First-principles data

crystal, space group, system, theory, remark, result
LaPtGa2, Cmmm, -4.5% isotropic strain within the (010) plane, rMS-RPBEl, -, volume 20 Å³/atom
PoSbBr, P3m1, -, PET-MAD-S 1.6+D3(BJ) (machine-learned potential), -, bulk modulus 29 GPa
K2LiScBr6, P4/mcc, -, M06, -, calculated band gap 4.4 eV
BaSrRu2O6, Imm2, "+1.5% strain along the [001] axis, no transverse cell relaxation", PBEsol, -, net moment 0.3 μB/atom
Ba2GeSe2S2, P21/m, in the Ba2SiSe2S2 lattice, r2SCAN50, -, calculated band gap 5.2 eV
VFeCoAu, Pmmm, -, r²SCAN, doubtful, volume 14 Å³/atom
TlCu2InCl6, R-3, -, r²SCAN, -, volume 28 Å³/atom
HfFeAl5, P4/mmm, -, r²SCAN, "doubtful: the average over energy may be far from the value at the Fermi level itself, and can even change the other way", density of states within about 0.2 eV of the Fermi level 0.364 states/eV per atom
CaAgBi, P63/mmc, -, PBEsol, -, volume 26 Å³/atom
La2Ag2AlInGa4, Pmm2, -, PBEsol, -, density of states within about 0.2 eV of the Fermi level 0.292 states/eV per atom; shear modulus (Hill average) 39.47 GPa; Young's modulus (Hill average) 101.8 GPa; Poisson's ratio (Hill average) 0.289; longitudinal speed of sound in a polycrystal 4.279 km/s; transverse speed of sound in a polycrystal 2.331 km/s
Ir2VAl, Fm-3m, -, vdW-DF-cx, -, density of states within about 0.2 eV of the Fermi level 1.247 states/eV per atom; mean Fermi velocity 1.782 10⁵ m/s; spin polarisation near the Fermi level 64.81 %; largest spin moment on one atom 1.292 μB
ordered PbSe0.5Te0.5, Cm, -, rev-vdW-DF2, -, onset of strong absorption (10 per μm) 1.255 eV; reflectance at 589 nm 59.22 %; refractive index at 589 nm 4.947; extinction coefficient at 589 nm 3.627; refractive index at 193 nm 0.731; extinction coefficient at 193 nm 1.492
Mg4ZnHgAs4, P3m1, -1.5% uniaxial strain along [0001], HSE06, -, onset of strong absorption (10 per μm) 2.019 eV; reflectance at 589 nm 38.83 %; refractive index at 589 nm 4.209; extinction coefficient at 589 nm 0.625; refractive index at 193 nm 1.334; extinction coefficient at 193 nm 2.628
Li4HgP2, R-3m, -, HSE06@PBE, -, calculated smallest direct gap 2.219 eV
AlAsO4, P21, -, MACE-MPA-0 (machine-learned potential), -, energy relative to the C2221 order 159.6 meV/atom
SrCu7O12, Im-3, -, AM05, -, calculated band gap 0.0 eV
Ga3Al3As2Sb4, P3m1, -2.4% isotropic strain within the (10-10) plane, r²SCAN, -, volume 26 Å³/atom
BeAg2PbTe4, Ama2, -, r²SCAN, -, density of states within about 0.4 eV of the Fermi level 0.412 states/eV per atom
Li4MnVAs3O12, P1, -, SOGGA, -, net moment 0.3 μB/atom
Ta16AgAu, C2/m, -, HSE06, doubtful: it includes the strain energy of another functional's geometry, energy of formation 0.0 eV/atom
Ca3YTe4, Cmmm, -, PBEsol, -, elastic Debye temperature 251.6 K
Ti2MnIr2PdAl2, P-4m2, +0.8% isotropic strain within the (001) plane, PBEsol, -, volume 14 Å³/atom
Ge2TiSnO6, Fm-3m, -, HSEsol, -, calculated smallest direct gap 3.067 eV
NaSrGeNbO6, F-43m, -, BEEF-vdW, -, shear modulus (Hill average) 106.7 GPa; Young's modulus (Hill average) 264.7 GPa; elastic constant C11 312.0 GPa; elastic constant C12 98.82 GPa; elastic constant C44 106.8 GPa
Bi2AlS4I, C2/m, +1% isotropic strain within the (001) plane, PET-MAD-S 1.6 (machine-learned potential), -, volume 26 Å³/atom
CSi7, P-4m2, -, LDA, -, density of states within about 0.2 eV of the Fermi level 0.046 states/eV per atom
PtCu2Al3, P-3m1, -, BEEF-vdW, -, energy of formation -0.5 eV/atom
VPt2SSe5, P3m1, ISPIN = 1, LDA, doubtful: it includes the strain energy of another functional's geometry, energy relative to the ferromagnetic start 101.4 meV per V atom
Hf4MoSi3C8, P3m1, -, mBEEF, -, density of states within about 0.4 eV of the Fermi level 0.224 states/eV per atom
K4Pt2Te3Se, Cm, +1.6% isotropic strain within the (100) plane, GLLB-SC, doubtful, mean electron mass 0.44 m_e
BaBiPO6, P312, -, r²SCAN, -, mean electron mass 0.51 m_e
InY2Pd3, P4/mmm, -, PET-OMat-S (machine-learned potential), -, lowest optical phonon at the zone centre (negative if imaginary) 61.00 cm⁻¹